First-principles data

| compound | symmetry | system | functional | result |
|---|---|---|---|---|
| SrHfTe6 | #38 | - | PBE+D3(BJ) | mean density of states in a window of roughly ±0.2 eV centred on EF 0.353 states/eV per atom |
| AlBN2 | - | sheet | WC | ω_max(Γ) of the simulation cell 1281 cm^-1 |